monoclinic In$_{11}$MgBa (space group C2/m) was studied in DFT (r2SCAN), where its volume equals 27.6 Å³/atom. trigonal Mn$_{2}$SrCsCl$_{8}$ (space group P$\bar{3}$) was studied in r²SCAN+U+rVV10, where its volume equals 29.6 Å³/atom. Within DFT (r2SCAN), TlCaO2Br (space group P21/m) is found to have a volume of 22.4 Å³/atom. Within DFT (r2SCAN), rhombohedral PtV$_{2}$N (space group R$\bar{3}$m) is found to have a volume of 11.7 Å³/atom. Ba2Pd3In4Sn (space group P-4m2) was studied in DFT (r2SCAN), where its volume equals 25.8 Å³/atom. rhombohedral AgCu$_{2}$Ba (space group R$\bar{3}$m) was studied in DFT (r2SCAN), where its volume equals 23.5 Å³/atom. Within DFT (r2SCAN), orthorhombic PaCsTeO$_{6}$ (space group Imma) is found to have a volume of 17.8 Å³/atom. Within r²SCAN+rVV10, rhombohedral UHTe$_{2}$ (space group R3m) is found to have a volume of 24.6 Å³/atom. Within DFT (r2SCAN), tetragonal AgGd$_{2}$ (space group I4/mmm) is found to have a volume of 27.3 Å³/atom. Within r²SCAN+rVV10, K2NaCaCl5 (space group Cmc21) is found to have a volume of 27.3 Å³/atom. Within DFT (r2SCAN), tetragonal Pd$_{6}$CrV (space group P4/mmm) is found to have a volume of 14.7 Å³/atom. tetragonal Ga$_{3}$Pt$_{4}$La$_{2}$Si (space group P$\bar{4}$m2) was studied in DFT (r2SCAN), where its volume equals 19.2 Å³/atom. Within DFT (r2SCAN), tetragonal PdRu$_{2}$Nb (space group P4/mmm) is found to have a volume of 14.7 Å³/atom. Within DFT (r2SCAN), cubic PtPd$_{7}$ (space group Fm$\bar{3}$m) is found to have a volume of 15.0 Å³/atom. Within DFT (r2SCAN), HfNiRuZn (space group Pmmm) is found to have a volume of 14.3 Å³/atom. Within DFT (r2SCAN), tetragonal RuMnLaGe$_{2}$ (space group I$\bar{4}$m2) is found to have a volume of 18.8 Å³/atom.